Calculated properties

crystal & symmetry & system & functional & third-order force as a percentage of the second-order force for classical thermal displacements & four-phonon percentage of the total scattering rate of heat-carrying phonons & percentage contribution of tunneling to thermal conductivity \\
\hline
BaRhSbO6 & P312 & at 600 K & r2SCAN & 22 & 12 & 13 \\
trigonal Cd1 Mg2 O3 & P$\bar{3}$m1, No. 164 & at 600 K & r2SCAN & 22 & 14 & 12 \\
inverse perovskite Ba$_3$SiO & - & at 300 K & r2SCAN+rVV10 & 20 & 12 & 17 \\
monoclinic Fe1 P4 Ru1 & P2/m, No. 10 & at 600 K & r2SCAN & 16 & 7 & 1 \\
CuNiFe4O8 & C2/m & at 600 K & r2SCAN+U & 25 & 9 & 8 \\
PrBS3 & Pna21 & at 300 K & r2SCAN & 16 & 8 & 12 \\
orthorhombic Cd2 O3 Zn1 & Imm2, No. 44 & at 300 K & r2SCAN & 24 & 15 & 2 \\
Sr4AsPBr2 & P2/m & at 600 K & r2SCAN+rVV10 & 27 & 27 & 16 \\